Computed values

CrCoNi2 (space group Pmmn) / r2SCAN meta-GGA / Ni–Ni nearest-neighbor distance: 2.46 Å / minimum cobalt–nickel bond distance d_min: 2.48 Å / minimum chromium–cobalt bond distance d_min: 2.49 Å
Ti8CoAg3 (space group P4/mmm, No. 123) / r2SCAN meta-GGA / minimum titanium–cobalt bond distance d_min: 2.58 Å / Ti–Ti nearest-neighbor distance: 2.79 Å / minimum titanium–silver bond distance d_min: 2.91 Å
K4La3ScTe8 (space group R-3m, No. 166) / r2SCAN+rVV10 / minimum scandium–tellurium bond distance d_min: 3.02 Å / minimum lanthanum–tellurium bond distance d_min: 3.21 Å / minimum potassium–tellurium bond distance d_min: 3.46 Å
La4Ru (space group I41/amd) / r2SCAN meta-GGA / minimum lanthanum–ruthenium bond distance d_min: 2.69 Å
TlBi3O4Br2 (space group Amm2, No. 38) / r2SCAN meta-GGA / minimum bismuth–oxygen bond distance d_min: 2.20 Å / minimum thallium–oxygen bond distance d_min: 2.71 Å / minimum bismuth–bromine bond distance d_min: 3.34 Å / minimum thallium–bromine bond distance d_min: 3.41 Å
MgAl2Si2 (space group P-3m1, No. 164) / r2SCAN meta-GGA / minimum aluminum–silicon bond distance d_min: 2.48 Å / minimum magnesium–silicon bond distance d_min: 2.86 Å
HfPd3 (space group Pm-3m, No. 221) / r2SCAN meta-GGA / minimum hafnium–palladium bond distance d_min: 2.82 Å
Ba2HI2Cl (space group P-4m2) / r2SCAN+rVV10 / minimum barium–chlorine bond distance d_min: 2.98 Å / minimum barium–hydrogen bond distance d_min: 2.98 Å / minimum barium–iodine bond distance d_min: 3.64 Å
Pd2AuBi (space group P4/mmm, No. 123) / r2SCAN meta-GGA / minimum palladium–gold bond distance d_min: 2.88 Å / minimum palladium–bismuth bond distance d_min: 2.88 Å
La2Pd9Sb3 (space group Cmcm, No. 63) / r2SCAN meta-GGA / minimum palladium–antimony bond distance d_min: 2.62 Å / minimum lanthanum–palladium bond distance d_min: 3.09 Å
La3Zn (space group Immm, No. 71) / r2SCAN meta-GGA / minimum lanthanum–zinc bond distance d_min: 3.17 Å
Cu2PdSn (space group P4/mmm) / r2SCAN meta-GGA / minimum copper–palladium bond distance d_min: 2.75 Å / minimum copper–tin bond distance d_min: 2.75 Å
C22H20N4O6 (space group P-1, No. 2) / r2SCAN+rVV10 / minimum hydrogen–nitrogen bond distance d_min: 1.02 Å / minimum hydrogen–oxygen bond distance d_min: 1.04 Å / minimum carbon–hydrogen bond distance d_min: 1.08 Å / C–C nearest-neighbor distance: 1.22 Å / minimum carbon–oxygen bond distance d_min: 1.22 Å / minimum carbon–nitrogen bond distance d_min: 1.33 Å
Y2RhAgGa4 (space group Amm2, No. 38) / r2SCAN meta-GGA / Ga–Ga nearest-neighbor distance: 2.52 Å / minimum rhodium–gallium bond distance d_min: 2.64 Å / minimum silver–gallium bond distance d_min: 2.68 Å / minimum yttrium–rhodium bond distance d_min: 2.92 Å / minimum yttrium–silver bond distance d_min: 2.97 Å
Er2FeSi2 (space group C2/m, No. 12) / r2SCAN meta-GGA / minimum iron–silicon bond distance d_min: 2.37 Å / Si–Si nearest-neighbor distance: 2.47 Å / minimum erbium–silicon bond distance d_min: 2.87 Å
La2Be2SiO7 (space group P-421m, No. 113) / r2SCAN meta-GGA / minimum beryllium–oxygen bond distance d_min: 1.57 Å / minimum silicon–oxygen bond distance d_min: 1.64 Å / minimum lanthanum–oxygen bond distance d_min: 2.37 Å
PrRh2Sn4 (space group Pnma, No. 62) / r2SCAN meta-GGA / minimum rhodium–tin bond distance d_min: 2.70 Å / minimum praseodymium–tin bond distance d_min: 3.18 Å
BaPt2Sb2 (space group P21/m, No. 11) / r2SCAN meta-GGA / minimum platinum–antimony bond distance d_min: 2.70 Å / minimum barium–platinum bond distance d_min: 3.29 Å
CaPtAs (space group I41md, No. 109) / r2SCAN meta-GGA / minimum platinum–arsenic bond distance d_min: 2.43 Å / minimum calcium–arsenic bond distance d_min: 3.16 Å
YAuSb (space group P3m1, No. 156) / r2SCAN+rVV10 / minimum gold–antimony bond distance d_min: 2.71 Å / minimum yttrium–gold bond distance d_min: 2.99 Å
BaNiReO6 (space group C2, No. 5) / r2SCAN+U / minimum rhenium–oxygen bond distance d_min: 1.82 Å / minimum nickel–oxygen bond distance d_min: 1.85 Å / minimum barium–oxygen bond distance d_min: 2.66 Å
Ti3AsSe3 (space group P63/m, No. 176) / r2SCAN meta-GGA / minimum titanium–selenium bond distance d_min: 2.57 Å / minimum titanium–arsenic bond distance d_min: 2.59 Å
Cs2RbTlBr6 (space group P21/c, No. 14) / r2SCAN+rVV10 / minimum thallium–bromine bond distance d_min: 2.75 Å / minimum rubidium–bromine bond distance d_min: 3.26 Å / minimum cesium–bromine bond distance d_min: 3.58 Å
Ta4VRu5 (space group P4/mmm, No. 123) / r2SCAN meta-GGA / minimum vanadium–ruthenium bond distance d_min: 2.57 Å / minimum tantalum–ruthenium bond distance d_min: 2.69 Å
K2NaNpO4 (space group P2/m, No. 10) / r2SCAN meta-GGA / minimum neptunium–oxygen bond distance d_min: 1.98 Å / minimum sodium–oxygen bond distance d_min: 2.39 Å / minimum potassium–oxygen bond distance d_min: 2.64 Å
Cs3HoY2Se6 (space group C2/m) / r2SCAN+rVV10 / minimum holmium–selenium bond distance d_min: 2.87 Å / minimum yttrium–selenium bond distance d_min: 2.89 Å / minimum cesium–selenium bond distance d_min: 3.56 Å
Rh2PdInB (space group P4/mmm) / r2SCAN meta-GGA / minimum rhodium–boron bond distance d_min: 2.06 Å / minimum palladium–boron bond distance d_min: 2.08 Å / minimum palladium–indium bond distance d_min: 2.91 Å
RhIrGe2 (space group Pmn21, No. 31) / r2SCAN meta-GGA / minimum iridium–germanium bond distance d_min: 2.48 Å / minimum rhodium–germanium bond distance d_min: 2.48 Å
Sm2B4O9 (space group P-1) / r2SCAN meta-GGA / minimum boron–oxygen bond distance d_min: 1.36 Å / minimum samarium–oxygen bond distance d_min: 2.31 Å
Ca4Pt3Bi8 (space group P-4m2, No. 115) / r2SCAN+rVV10 / minimum platinum–bismuth bond distance d_min: 2.72 Å / minimum calcium–platinum bond distance d_min: 3.14 Å / Bi–Bi nearest-neighbor distance: 3.29 Å
DyTiSi (space group P4/nmm, No. 129) / r2SCAN meta-GGA / minimum titanium–silicon bond distance d_min: 2.70 Å / minimum dysprosium–silicon bond distance d_min: 2.96 Å
Ra2CuO2Br (space group R-3m, No. 166) / r2SCAN+rVV10 / minimum copper–oxygen bond distance d_min: 1.78 Å / minimum radium–oxygen bond distance d_min: 2.65 Å / minimum radium–bromine bond distance d_min: 3.53 Å